First-principles data

| Formula | Space group | System | Functional | Remark | Result |
|---|---|---|---|---|---|
| C₂₂H₁₂S₂ | P2₁, no. 4 | +4.5% shear, axes [010] and [100] | rVV10 | doubtful: the cells may differ in a second way, such as a distortion that only some of them made, so their differences needn't come from the stated change | calculated band gap Eg 1.34 eV |
| Hg₃S₂Se | P6₃mc, no. 186 | (0001) in-plane biaxial strain of +3% | PET-OMat-S+D3(BJ) (machine-learned potential) | - | strain energy Es 12.21 meV per atom; mean biaxial stress (tension positive) 2.333 GPa |